## bare rutile GeO2(110), etch step SOCl2(g) → Cl (on 1 Ge) + SOCl (on 1 Ge and 1 O) (SOCl2 breaking its S-Cl bond), 1.07 nm² cell
r²SCAN+rVV10 results
remark: not checked against measurements; sensitive to the slab's thickness
barrier height ΔE‡ above the adsorbed pre-reaction complex: 0.11 eV
relative TS energy (separated reactants = 0): -0.99 eV
energy barrier for the reverse reaction: 0.75 eV
overall reaction barrier, taken as the greatest climb from any state to one after it: 0.11 eV

## LiF (100), ligand transfer F* + SiHCl(CH3)2 → H* + SiFCl(CH3)2, which hands H to a top Li atom (originally bonded to 5 F), 1.18 nm² cell
RPBE//r²SCAN+rVV10 results
remark: r2SCAN+rVV10 missed its lab check on barriers; a lower path may exist; a surface atom is also pulled from its site; the saddle may be that of another motion
barrier height measured from the adsorbed state: 2.73 eV
transition-state energy vs. reactants at infinite separation: 2.97 eV
reverse activation energy from the adsorbed products: 0.18 eV